Compound, Symmetry, Case, measured, Functional, Remark, Result
RbPN₂, "Fd3̄m, no. 227", -, -, DFT (PBEsol), -, Poisson's ratio (Voigt–Reuss–Hill average) 0.230; longitudinal wave velocity of the polycrystalline aggregate 8.490 km/s; polycrystalline shear wave velocity 5.026 km/s; elastic-constant Debye temperature TD 702.3 K
Sn2PtS3Se3, P3m1, -1.2% uniaxial strain along [0001], -, PET-OMat-S+D3(BJ) (machine-learned potential), -, cell volume per atom 22 Å3/atom
V₅FeRu₂, "Cmmm, no. 65", -, -, HSE12, -, "near-Fermi-level density of states (DOS, window half-width ≈ 0.4 eV) 0.453 states/eV per atom"
Ti6Mn3Tl2In, Cmmm, -, -, DFT-LDA, doubtful: it includes the strain energy of another functional's geometry, E_f -0.2 eV atom⁻¹
K₂HfCl₄Br₂, "I4/m, no. 87", -, -, optB88-vdW, -, calculated lowest direct bandgap 3.758 eV
wurtzite AlN, P63mc, -2.25% biaxial strain in the (11-20) plane, "unstrained AlN (2H, P63mc): band gap 6.2 eV (300 K)", HSE06 hybrid DFT, -, calculated lowest direct bandgap 5.777 eV
YSbO₃, "R3m, no. 160", -, -, DFT (PBEsol), -, lowest ω_opt(Γ) (< 0 if imaginary) 131.2 cm⁻¹; average ε∞ 4.055; direction-averaged n(0) 2.014; refractive index difference ne − no -0.080
Ti2V2CN, Imm2, -, -, r2SCAN meta-GGA, -, E_f -1.0 eV atom⁻¹
ordered Mg₀.₂₅Cd₀.₅Zn₀.₂₅Se, "P4̄2m, no. 111", -, -, DFT (PBEsol), -, cell volume per atom 26 Å3/atom
ScPt₂Ga, "I4̄m2, no. 119", -, -, MACE-MPA-0 (machine-learned potential), -, VRH shear modulus G 27.73 GPa; Young's modulus (Voigt–Reuss–Hill average) 78.66 GPa; c11 190.3 GPa; c12 178.0 GPa; c13 121.1 GPa; c33 221.8 GPa
Lu₂AsBi, "R3̄m, no. 166", on the lattice of La2AsBi, -, DFT (PBEsol), -, "near-Fermi-level density of states (DOS, window half-width ≈ 0.2 eV) 0.172 states/eV per atom; average Fermi velocity 5.387 10⁵ m/s"
KZrO₃, "C2/m, no. 12", -, -, r2SCAN meta-GGA, -, static dielectric constant κ 12